1. chromium cadmium indium fluoride (CrCdInF6) (P312, #149): MS-PBEl formation energy -2.23 eV per atom
2. titanium orthosilicate (P63mc, #186): PBEsol formation energy -2.96 eV per atom
3. V2Mo intermetallic (I4/mmm, #139): PBEsol formation energy -0.09 eV per atom
4. Hg4CdTe5 (I-4m2): r2SCAN formation energy -0.26 eV per atom
5. ordered Sn0.6Si0.2Ge0.2 (R3m, #160): PBEsol formation energy 0.09 eV per atom
6. ScGeTe3 (P-31m, #162): r²SCAN+rVV10 formation energy -0.77 eV per atom
7. ordered Ba0.5Sr0.5PbO3 (Imm2, #44): MACE-MPA-0 (machine-learned potential) formation energy -1.86 eV per atom
8. cobalt platinum nickel nitride (CoPtNi2N) (P4/mmm, #123): MACE-MPA-0 (machine-learned potential) (remark: not the ground state) formation energy -0.02 eV per atom
9. CsZnSbBr6 (P312, #149): r²SCAN+D3(BJ) formation energy -1.25 eV per atom
10. perovskite-type LaRh3B: BLYP formation energy -0.72 eV per atom
11. MnCu2Ga intermetallic (P4/mmm, #123): r²SCAN-L (remark: not the ground state; doubtful: it includes the strain energy of another functional's geometry) formation energy -0.07 eV per atom
12. hafnium tin platinum selenide (Hf2SnPtSe8) (P3m1, #156): r²SCAN+rVV10 formation energy -0.99 eV per atom
13. AgAuInAlS2Se2 (C2, #5): LAK (remark: doubtful: it includes the strain energy of another functional's geometry) formation energy -0.67 eV per atom
14. ordered HfRhAs0.5P0.5 (P-4m2, #115): RPA@r²SCAN formation energy -0.99 eV per atom
15. Si7C5 (P31m, #157): TPSS formation energy -0.11 eV per atom
16. BaCa2Al (P4/mmm): r2SCAN formation energy -0.07 eV per atom
17. calcium lithium phosphide (CaLi4P2) (R-3m, #166): r2SCAN formation energy -0.97 eV per atom
18. Au3PS4 (I-42m, #121): PET-OMAD-S (machine-learned potential) formation energy 0.03 eV per atom
19. CoPt5 intermetallic (P4/mmm, #123): vdW-DF-C09 (remark: doubtful: it includes the strain energy of another functional's geometry) formation energy -0.04 eV per atom
20. titanium ruthenium carbide (Ti2Ru2C3) (C2/m, #12): r2SCAN formation energy -0.41 eV per atom
21. SrPtTeO6 (P312, #149): r2SCAN formation energy -1.57 eV per atom
22. YScCSe (P63mc, #186): mBEEF formation energy -1.31 eV per atom
23. ZrAgSn intermetallic (P63mc, #186): HSE06 formation energy -0.33 eV per atom
24. W3Ru intermetallic (Immm, #71): PBEsol formation energy 0.16 eV per atom
25. Zr3Pd5AuAl3 intermetallic (Imm2, #44): r²SCAN+SOC (remark: doubtful: it includes the strain energy of another functional's geometry) formation energy -0.80 eV per atom
26. Ta4GeP3 (C2, #5): MACE-MPA-0 (machine-learned potential) formation energy -0.66 eV per atom
27. ordered TiGa0.5Al1.5 (Cmmm, #65): r2SCAN formation energy -0.48 eV per atom
28. MgAg2SiS4 (P-42m): LDA formation energy -0.72 eV per atom
29. LiHfPtAl intermetallic (F-43m, #216): WC formation energy -0.86 eV per atom
30. tin cadmium zinc telluride (Sn2Cd2ZnTe5) (R3m, #160): r2SCAN formation energy -0.30 eV per atom
31. Na2ZnGeTe4 (I-4, #82): SCAN+rVV10 formation energy -0.52 eV per atom
32. Nb2TiC3 (Immm): SOGGA formation energy -0.76 eV per atom